Simulation summary

Calculations on Cu$_2$Au$_3$Ge (space group Cmmm, No. 65) (at the lattice parameters of Cu$_2$Au$_3$Sn) with DFT-HSE06 yield a density of states N(E) averaged over approximately E$_F$ ± 0.2 eV of 0.239 states/eV per atom. With r2SCAN+rVV10, we obtain for PtPd$_5$As (space group P4/mmm, No. 123) (biaxial ε$_∥$ = -0.75%, (001) plane) a density of states N(E) averaged over approximately E$_F$ ± 0.2 eV of 0.601 states/eV per atom. Calculations on TcCl$_6$ (space group P$\bar{3}$1m, No. 162) with r2SCAN+rVV10 yield a density of states N(E) averaged over approximately E$_F$ ± 0.2 eV of 0.476 states/eV per atom, a spin polarization near E$_F$ of 99.95 % and a largest local spin magnetic moment μ$_{spin}$ of 1.116 μ_B. Calculations on tetragonal dimolybdenum boride (biaxial ε$_∥$ = -0.5%, (001) plane) with DFT-r2SCAN yield a density of states N(E) averaged over approximately E$_F$ ± 0.2 eV of 0.638 states/eV per atom, a strain-induced change in total energy of 1.052 meV per atom and an average in-plane normal stress (+ tensile, − compressive) of -2.649 GPa. With DFT-r2SCAN, we obtain for SmAg2Ge2 (space group I4/mmm) a density of states N(E) averaged over approximately E$_F$ ± 0.2 eV of 1.160 states/eV per atom, a spin polarization near E$_F$ of 76.77 % and a largest local spin magnetic moment μ$_{spin}$ of 5.348 μ_B. Calculations on MnP-type vanadium(II) sulfide with vdW-DF-cx yield a density of states N(E) averaged over approximately E$_F$ ± 0.2 eV of 0.939 states/eV per atom. Calculations on HfTa2Si2C5 (space group R3m) with DFT-r2SCAN (remark: doubtful: the average over energy may be far from the value at the Fermi level itself, and can even change the other way) yield a density of states N(E) averaged over approximately E$_F$ ± 0.2 eV of 0.299 states/eV per atom. Calculations on In2BiS (space group P4/mmm) with DFT-HSE06 yield a density of states N(E) averaged over approximately E$_F$ ± 0.2 eV of 0.290 states/eV per atom and a mean Fermi velocity ⟨v$_F$⟩ of 10.95 10⁵ m/s. Calculations on Fe$_6$BP$_2$ (space group P$\bar{6}$2m, No. 189) (ferromagnetic) with AM05 yield a density of states N(E) averaged over approximately E$_F$ ± 0.2 eV of 0.764 states/eV per atom, a spin polarization near E$_F$ of -74.15 % and a largest local spin magnetic moment μ$_{spin}$ of 2.156 μ_B. With DFT-r2SCAN, we obtain for PdCuSn$_4$ (space group P4/mmm, No. 123) (under uniaxial strain of +1.5% in the [001] direction) a density of states N(E) averaged over approximately E$_F$ ± 0.2 eV of 0.319 states/eV per atom, a strain-induced change in total energy of 0.920 meV per atom and a σ (uniaxial, tension positive) of 0.935 GPa. Calculations on V$_2$CrRuN$_4$ (space group P3m1, No. 156) (under uniaxial strain of -2.4% in the [1$\bar{1}$00] direction) with DFT-PBEsol yield a density of states N(E) averaged over approximately E$_F$ ± 0.2 eV of 0.588 states/eV per atom, a strain-induced change in total energy of 8.146 meV per atom and a σ (uniaxial, tension positive) of -12.80 GPa. With DFT (LDA), we obtain for UPt$_5$Al$_2$ (space group I4/mmm, No. 139) a density of states N(E) averaged over approximately E$_F$ ± 0.2 eV of 1.165 states/eV per atom, a spin polarization near E$_F$ of 74.41 % and a largest local spin magnetic moment μ$_{spin}$ of 1.652 μ_B. Calculations on Ta2WGe2 (space group P4/mbm) (-1.5% biaxial strain in the (001) plane) with DFT-HSE06 yield a density of states N(E) averaged over approximately E$_F$ ± 0.2 eV of 0.393 states/eV per atom. Calculations on Ru9Ni (space group P-6m2) with LAK yield a density of states N(E) averaged over approximately E$_F$ ± 0.2 eV of 0.859 states/eV per atom. Calculations on Au$_5$In$_4$Bi (space group P3m1, No. 156) with r2SCAN+SOC yield a density of states N(E) averaged over approximately E$_F$ ± 0.2 eV of 0.370 states/eV per atom. Calculations on TaIr (space group Pm$\bar{3}$m, No. 221) with AM05 yield a density of states N(E) averaged over approximately E$_F$ ± 0.2 eV of 1.296 states/eV per atom and a mean Fermi velocity ⟨v$_F$⟩ of 4.827 10⁵ m/s. Calculations on Pt$_2$Al$_3$ (space group P$\bar{3}$m1, No. 164) (under +2.25% shear between [0001] and [1$\bar{1}$00]) with rev-vdW-DF2 yield a density of states N(E) averaged over approximately E$_F$ ± 0.2 eV of 0.174 states/eV per atom. Calculations on CoPtPd2Si5 (space group P3m1) (+3% uniaxial strain along [0001]) with AM05 yield a density of states N(E) averaged over approximately E$_F$ ± 0.2 eV of 0.363 states/eV per atom. With vdW-DF-cx, we obtain for IrSi (iridium monosilicide) (space group Pmmn, No. 59) (at the lattice parameters of NiSi) a density of states N(E) averaged over approximately E$_F$ ± 0.2 eV of 0.717 states/eV per atom and a mean Fermi velocity ⟨v$_F$⟩ of 3.608 10⁵ m/s. With DFT-PBEsol, we obtain for B20 nickel monosilicide (under +3% shear between [001] and [110]) a density of states N(E) averaged over approximately E$_F$ ± 0.2 eV of 0.332 states/eV per atom, a strain-induced change in total energy of 2.427 meV per atom and a shear stress of 2.162 GPa. Calculations on Sc$_2$Cr$_2$CSi$_2$ (space group C2/m, No. 12) (at 12 GPa) with DFT-r2SCAN yield a density of states N(E) averaged over approximately E$_F$ ± 0.2 eV of 0.318 states/eV per atom. With DFT-r2SCAN, we obtain for NbWRu2Co2 (space group Imm2) a density of states N(E) averaged over approximately E$_F$ ± 0.2 eV of 0.932 states/eV per atom, a spin polarization near E$_F$ of -4.08 % and a largest local spin magnetic moment μ$_{spin}$ of 1.724 μ_B. With DFT-PBEsol, we obtain for SnTi$_3$C$_2$Se$_2$ (space group P3m1, No. 156) (at 6 GPa) a density of states N(E) averaged over approximately E$_F$ ± 0.2 eV of 0.349 states/eV per atom. Calculations on Ca$_2$MgHg$_4$Ga$_3$ (space group P$\bar{4}$m2, No. 115) with DFT-r2SCAN yield a density of states N(E) averaged over approximately E$_F$ ± 0.2 eV of 0.373 states/eV per atom.